## Si6GeSn5 in P3m1, -3% biaxial strain in the (0001) plane, other dimensions held
hybrid DFT (HSE06) results
calculated electronic band gap: 0.00 eV